a-InGaZnO4 (low density, 4.75 g/cc), O atom (bonded to 4 In at 2.08 to 2.56 Å), pristine structure from quench run 1; r²SCAN with semicore states (remark: such values missed their lab check; a learned potential made the glass); C_Q(¹⁷O) 2.14 MHz
gas-phase dissociation SiMeBr2 → SiBr2 + CH3; B2GP-PLYP-D3(BJ)//ωB97X-D3(BJ) (remark: not checked against measurements); BDE(0 K) 2.05 eV
gaseous tetrakis(tert-butoxo)titanium (Ti(OtBu)4), C atom (bonded to 3 H and C; one of 12 alike), molecule in vacuo; r²SCAN on r²SCAN+rVV10 geometries; ground-state Bader charge of C 0.03 e; net Bader charge of the core-ionized carbon atom, core-hole charge included -1.09 e; range of initial-state C 1s core-level shifts among like atoms (max − min) 0.30 eV
amorphous SiO2 surface with 4.1 OH groups per nm², band of the umbrella of CH3 bonded to Si (2 modes per cell) at the reacting site after the step O-H* + SiMe3Cl → O-SiMe2Cl* + CH4, computational cell 1.5 nm² in area; rev-vdW-DF2 (remark: such values missed their lab check in r2SCAN+rVV10; one small patch, and a learned potential made the glass; the product may have lower forms); harmonic vibrational frequency (intensity-weighted average) 1249 cm⁻¹
gas-phase reaction In(OtBu)3 + H2S → In(OtBu)2(SH) + tBuOH; ωB97M(2)//PBE0-D3(BJ) (remark: not checked against measurements; the reactants first form a complex; the barrier from the reactants' complex may be much higher); one-step enthalpic barrier at 298 K, measured from the isolated reactants -41.6 kJ/mol
gas-phase reaction AlMe2(NMe2) → AlHMe2 + MeN=CH2; ωB97M-V//PBE0-D3(BJ) (remark: not checked against measurements; the saddle lies below the separated products); ΔH‡_298K for a single step 163.6 kJ/mol; single-step barrier height in Gibbs free energy at 298 K and 1 bar 165 kJ/mol; single-step barrier height in Gibbs free energy at 500 K and 1 bar 164 kJ/mol; single-step barrier height in Gibbs free energy at 700 K and 1 bar 164 kJ/mol
gaseous SnCl3(NEtMe)⁻, doublet, anion of: trichloro(ethylmethylamido)tin; ωB97X-D3(BJ); ZPE 3.078 eV
gas-phase reaction SiHEt3 → SiEt3 + H; r²SCAN-D4//PBE0-D3(BJ); bond dissociation energy at 298 K (as an enthalpy) 374.6 kJ/mol